We ran G0W0@ωB97X-D3(BJ)//ωB97X-D3(BJ) on gaseous SbCl3(OMe2) (name: trichloro(dimethyl ether)antimony) (remark: not checked against measurements) and found that its binding energy of occupied level 8 (counted from the highest, with levels of like energy grouped) is 13.6 eV, its binding energy of occupied level 9 (counted from the highest, with levels of like energy grouped) is 13.7 eV, its binding energy of occupied level 10 (counted from the highest, with levels of like energy grouped) is 14.3 eV, its binding energy of occupied level 11 (counted from the highest, with levels of like energy grouped) is 14.9 eV, its binding energy of occupied level 12 (counted from the highest, with levels of like energy grouped) is 17.0 eV and its binding energy of occupied level 13 (counted from the highest, with levels of like energy grouped) is 17.1 eV.